Computed values

ScCu$_{2}$ (No. 139)
functional: r²SCAN
volume: 14.8 Å³/atom

Be$_{2}$Ge$_{2}$AsP$_{3}$ (No. 5)
functional: an estimate of the branch point (r2SCAN)
height of the branch point above the valence-band top: 0.11 eV

Fm-3m Al(111) on Fm-3m Ir(111), fit 2
functional: r2SCAN+rVV10
work of separation: 4.72 J/m²
shortest distance across: 2.40 Å
contact potential: -1.51 eV

R-3m Bi$_{2}$Se$_{3}$(0001) on P-3m1 BaMg$_{2}$As$_{2}$(0001)
functional: r2SCAN+rVV10
work of separation: 0.447 J/m²
shortest distance across: 2.71 Å
interface dipole: 0.365 eV